Simulation summary

| formula | symmetry | case | functional | remark | result |
|---|---|---|---|---|---|
| CaNiRuSi2 | I-4m2, No. 119 | - | MACE-MPA-0 (machine-learned potential) | without LO-TO splitting | highest-frequency Γ mode without LO–TO splitting 326 cm^-1 |
| K3Tl2InO6 | C2/m | - | r²SCAN | - | calculated bandgap energy 1.62 eV |
| TaPtAl | F-43m | -2.4% uniaxial strain along [110] | SevenNet-0 (machine-learned potential) | - | volume 18.6 Å3/atom |
| ordered Cs0.25K0.75Cl | Cmmm, No. 65 | +3% equibiaxial strain in (010) | HSE06 | - | calculated minimum direct band gap 6.049 eV; energy relative to the unstrained structure 6.628 meV/atom; average in-plane stress (tensile positive) 0.925 GPa |
| TiGeO4 | I-4m2, No. 119 | - | rigid-ion Morse (force field) | without LO-TO splitting | highest-frequency Γ mode without LO–TO splitting 814 cm^-1 |
| Rb2AuCl | R3m | - | PET-OMat-S (machine-learned potential) | - | E_form -1.15 eV per atom |
| LiScPb2O6 | R3 | +1.6% uniaxial strain along [11-20] | HSE06 | - | calculated bandgap energy 2.23 eV |
| ordered In0.5Ga0.5Te | I4/mcm, No. 140 | uniaxially strained by -1.5% along [100], zero transverse strain | MACE-MPA-0 (machine-learned potential) | without LO-TO splitting | highest-frequency Γ mode without LO–TO splitting 210 cm^-1 |
| Be2CuGaS4 | I-42m, No. 121 | - | MVS | - | electron band mass 0.46 m0 |
| cubic CdSe | F-43m, No. 216 | [110] axis strained uniaxially by -1.5% | SevenNet-l3i5 (machine-learned potential) | - | energy relative to the unstrained structure 0.840 meV/atom; uniaxial stress σ (positive in tension) -0.598 GPa |
| Mg2Y6Ga3Si | I4mm | - | PET-OMAD-S (machine-learned potential) | - | polycrystalline shear wave velocity 2.293 km s⁻¹; Debye temperature derived from elastic moduli 267.8 K |
| Mg2Zn3S5 | R3m | - | CHGNet 0.3.0 (machine-learned potential) | - | volume 21.4 Å3/atom |
| SnSi4C | Imm2, No. 44 | - | vdW-DF3-opt1 | - | E_form 0.35 eV per atom |
| InB6P7 | Imm2, No. 44 | - | PBEsol | - | E_form -0.24 eV per atom |
| Zn2TeSe | Cm | +0.8% biaxial strain in the (001) plane | PBEsol | without LO-TO splitting | highest-frequency Γ mode without LO–TO splitting 235 cm^-1 |
| ordered CsGaBr0.5Cl2.5 | P1, No. 1 | +2% biaxial strain parallel to (001), zero out-of-plane strain | HSE12s | - | calculated minimum direct band gap 4.845 eV |